[hybrid DFT (HSE06)] F₆Fr₂GaRb in Fm3̄m, germanium-for-gallium substitution (Ge(Ga)), 1 in 4: calculated largest Eg near the Fermi energy = 5.157 eV, calculated energy separation between the highest filled and lowest empty states = 1.398 eV, M_tot per cell = 1 Bohr magnetons, maximum atom-resolved spin moment = 0.311 Bohr magnetons
[B3LYP] AlGa₂N₂P in Imm2, neutral phosphorus antisite on the nitrogen site (P(N)), 30-atom cell: calculated largest Eg near the Fermi energy = 1.789 eV, calculated energy separation between the highest filled and lowest empty states = 1.789 eV
[evGW0@r²SCAN] C₂CrO₆Rb in R3̄: calculated largest Eg near the Fermi energy = 5.908 eV, calculated energy separation between the highest filled and lowest empty states = 5.908 eV
[DD-RSH-CAM+SOC] Cd₃Se₂Te in Imm2: calculated largest Eg near the Fermi energy = 1.457 eV, calculated energy separation between the highest filled and lowest empty states = 1.457 eV
[r²SCAN+D3(BJ)-ATM] BaThP2O8 in C2/c, Sn substituting for P, 1 in 8: calculated largest Eg near the Fermi energy = 3.842 eV, calculated energy separation between the highest filled and lowest empty states = 0.951 eV
[DD-RSH-CAM] WMo2Se2Te4 in P-6m2: calculated largest Eg near the Fermi energy = 0.788 eV, calculated energy separation between the highest filled and lowest empty states = 0.788 eV
[hybrid DFT (HSE06)] wolframite-type ferric niobate, neutral niobium self-interstitial (Nbᵢ), 24-atom cell (remark: doubtful): calculated largest Eg near the Fermi energy = 1.263 eV, calculated energy separation between the highest filled and lowest empty states = 1.263 eV, maximum atom-resolved spin moment = 3.715 Bohr magnetons; vs expt.: undoped FeNbO4 (monoclinic, P2/c): optical gap = 2.04 eV (powder, diffuse reflectance)
[hybrid DFT (HSE06)] CrCs₂F₆Na in Fm3̄m, neutral cesium vacancy (V(Cs)), 40-atom cell (remark: doubtful: the run may have ended in a false, metastable or unconverged electronic or spin state): calculated largest Eg near the Fermi energy = 4.958 eV, calculated energy separation between the highest filled and lowest empty states = 0.000 eV
[DD-RSH-CAM] La₃O₃S in R3̄: calculated largest Eg near the Fermi energy = 3.043 eV, calculated energy separation between the highest filled and lowest empty states = 1.072 eV
[PBEsol0] rhombohedral barium metatitanate: calculated largest Eg near the Fermi energy = 4.648 eV, calculated energy separation between the highest filled and lowest empty states = 4.648 eV; vs expt.: BaTiO3 (tetragonal, P4mm): band gap = 3.2 eV
[DFT (PBEsol)] MgV₂O₆ (magnesium metavanadate) in C2/m, neutral oxygen self-interstitial (Oᵢ), 27-atom cell: calculated largest Eg near the Fermi energy = 1.995 eV, calculated energy separation between the highest filled and lowest empty states = 1.995 eV
[hybrid DFT (HSE06)] SrAl₄O₇ (strontium dialuminate) in C2/c, bromine-for-oxygen substitution (Br(O)) (site 1 of 4), 1 in 28: calculated largest Eg near the Fermi energy = 4.445 eV, calculated energy separation between the highest filled and lowest empty states = 0.000 eV; vs expt.: SrAl4O7 (C2/c): optical gap = 5.11 eV (powder, doped with 15% Dy3+, combustion synthesis, UV absorption)